According to DFT-r2SCAN, SO3(100) (space group I-42d, tetragonal) has an ionization potential of 9.9 eV.
According to r2SCAN+rVV10, BiIn2O3F3(131) (space group P21/c, monoclinic) has an ionization potential of 7.1 eV.
According to r2SCAN+rVV10, LaCu3S3(011) (space group Pnma, orthorhombic) has an ionization potential of 4.8 eV.
At the DFT-r2SCAN level, K3PtO4(11-1) (space group C2/m, monoclinic) shows an ionization potential of 3.1 eV.
According to r2SCAN+rVV10, GeNb2Se4(100) (space group P21/c, monoclinic) has an ionization potential of 4.8 eV.
At the DFT-r2SCAN level, Cs2NaGaF6(111) (space group Fm-3m, cubic) shows an ionization potential of 6.5 eV.
At the DFT-r2SCAN level, ZnAl4P2Se4(010) (space group C222, orthorhombic) shows an ionization potential of 5.4 eV.
At the DFT-r2SCAN level, Rb2Zn2BeSe4(123) (space group Ibam, orthorhombic) shows an ionization potential of 4.9 eV.